{"formula": "quartz (SiO₂)", "sg": "P3₂21", "case": "complex of hydrogen in an interstitial position and a tin dopant on a silicon site (Hᵢ–Sn_Si), charge +1, atom: Si with 4 O at 1.59 to 1.71 Å, 2.3 Å from the defect", "xc": "r²SCAN", "ground-state partial charge on silicon from Bader analysis [e]": 3.22, "Bader charge difference Δq of Si (defective minus pristine crystal) [e]": -0.01}